Calculated properties

compound, symmetry, case, method, result
AgInGeSe4, I-4, -, r2SCAN with spin–orbit coupling, Seebeck coefficient S of the undoped material at 900 K -629 μV/K
Ba₂HfSnO₆, Fm3̄m, absolute temperature 600 K, DFT-r2SCAN, lattice thermal conductivity κ_L 4.4 W/(m·K); isotopically pure lattice thermal conductivity 4.4 W/(m·K); polycrystalline lattice thermal conductivity (100 nm grain size) 3.5 W/(m·K); lattice component of thermal diffusivity 1.6 mm²/s; constant-volume volumetric heat capacity ρc_v 2.74 MJ/(m³ K); specific-heat-weighted anharmonic phonon linewidth in percent of frequency 3.8